Task: estimate the rev-vdW-DF2 result for the elementary step SiH₄* → SiH₃* + H* on (CH₃)₃CN-covered Mo(110) with 2.9 preadsorbed (CH₃)₃CN per nm² (simulation cell of 1.75 nm² in the surface plane) (remark: this method missed its lab check on clean surfaces' barriers; it may split as it lands).
Answer: activation barrier from the adsorbed reactant 0.18 eV

Task: estimate the rev-vdW-DF2 result for the elementary step Ta(CH₃)Cl* + * → TaCl* + CH₃* on Al-terminated Al₃Ta(110) (remark: this method missed its lab check; the saddle has no imaginary mode on a rigid slab).
Answer: activation barrier from the adsorbed reactant 0.78 eV

Q: What does RPBE//rev-vdW-DF2 give for the reaction RhO(CH2CHCHCH2)* → Rh(CH2CHCHCH2)* + O* on Rh(111) (remark: the saddle has no imaginary mode on a rigid slab; DFT didn't follow the whole path; the top lies below the separated reactants or products)?
A: The activation barrier from the adsorbed reactant is -0.05 eV.

Task: estimate the r2SCAN+rVV10//rev-vdW-DF2 result for the dissociation of adsorbed Ru(C₂H₅) into adsorbed Ru(CH₃CH) and H on Ru(0001) (remark: the same calculation in rev-vdW-DF2 missed its lab check).
Answer: activation barrier from the adsorbed reactant 0.40 eV

Task: estimate the r2SCAN+rVV10//rev-vdW-DF2 result for the bond-breaking step that turns adsorbed CH₃N(CH₃)CH₂C into adsorbed CH₃N(CH₃)CHC plus hydrogen adatom on Al/Ni-terminated NiAl(110) (remark: the same calculation in rev-vdW-DF2 missed its lab check).
Answer: activation barrier from the adsorbed reactant 0.67 eV

Task: estimate the r2SCAN+rVV10//rev-vdW-DF2 result for hydrogen transfer from adsorbed CHOH to the Si-terminated (101̄1) surface of hexagonal MoSi₂ to form adsorbed HCO (remark: the same calculation in rev-vdW-DF2 missed its lab check).
Answer: activation barrier from the adsorbed reactant 0.72 eV

Q: What does r2SCAN+rVV10//rev-vdW-DF2 give for the dissociation of adsorbed Ir(CH₂CHCH₂) into adsorbed Ir(CH₂CCH₂) and H on Ir(211) (remark: the same calculation in rev-vdW-DF2 missed its lab check)?
A: The activation barrier from the adsorbed reactant is 0.67 eV.

Q: What does r2SCAN+rVV10//rev-vdW-DF2 give for the reaction Si<sub>2</sub>Cl<sub>6</sub>(a) → SiCl<sub>2</sub>SiCl<sub>3</sub>(a) + Cl(a) on PtSi(011), Si termination, b < a < c axis convention (remark: the same calculation in rev-vdW-DF2 missed its lab check)?
A: The activation barrier from the adsorbed reactant is 0.38 eV and the energy of the transition state relative to the gas-phase reactant is -0.19 eV.

Task: estimate the r2SCAN+rVV10//rev-vdW-DF2 result for SiF₃N(CH₃)₂* dissociation into N(CH₃)₂* and SiF₃* on the Co/Si-terminated CoSi(100) surface (remark: the same calculation in rev-vdW-DF2 missed its lab check; the saddle is mainly another motion than the bond's breaking; the slab's lower magnetic state isn't used).
Answer: activation barrier from the adsorbed reactant 0.57 eV and energy of the transition state relative to the gas-phase reactant -0.52 eV

Task: estimate the r2SCAN+rVV10//rev-vdW-DF2 result for removal of the CH₃C(O)CHC(CH₂)O ligand from adsorbed Ni(CH₃C(O)CHC(CH₂)O) on Ni(111) to form Ni* + CH₃C(O)CHC(CH₂)O* (remark: the same calculation in rev-vdW-DF2 missed its lab check).
Answer: activation barrier from the adsorbed reactant 0.94 eV

Q: What does optB88-vdW//rev-vdW-DF2 give for the reaction Ti(CH3CH(CH3)O)(NH3)* → Ti(CH3CH(CH3)O)(NH2)* + H* on N/Ti-terminated TiN(100) (remark: the same calculation in rev-vdW-DF2 missed its lab check; the barrier may be too low, as DFT didn't follow the whole path)?
A: The activation barrier from the adsorbed reactant is 0.38 eV.

Q: What does optB88-vdW//rev-vdW-DF2 give for C₂H₂* → CHC* + H* on Si-precovered Ni/Si-terminated NiSi(111) (13.0 Si/nm²) (simulation cell of 1.16 nm² in the surface plane) (remark: the same calculation in rev-vdW-DF2 missed its lab check on clean surfaces' barriers)?
A: The activation barrier from the adsorbed reactant is 1.68 eV, the reverse activation barrier from the separately adsorbed products is 1.17 eV, the energy of the transition state relative to the gas-phase reactant is -0.83 eV and the energy of the transition state less that on the clean surface, both relative to the gas is -0.01 eV.

Task: estimate the RPBE//rev-vdW-DF2 result for the reaction CH3C(C)CH* → CH3CC* + CH* on W(110).
Answer: activation barrier from the adsorbed reactant 0.49 eV

Q: What does RPBE//rev-vdW-DF2 give for CH₃CCH(ads) → CH₂CCH(ads) + H(ads) on Al-terminated θ-phase CuAl₂(001)?
A: The activation barrier from the adsorbed reactant is 1.25 eV and the energy of the transition state relative to the gas-phase reactant is -0.33 eV.

Task: estimate the optB88-vdW//rev-vdW-DF2 result for the bond-breaking step that turns adsorbed CO₂ into adsorbed CO plus oxygen adatom on Al/Co-terminated CoAl(110) (remark: the same calculation in rev-vdW-DF2 missed its lab check).
Answer: activation barrier from the adsorbed reactant 0.22 eV and energy of the transition state relative to the gas-phase reactant -0.70 eV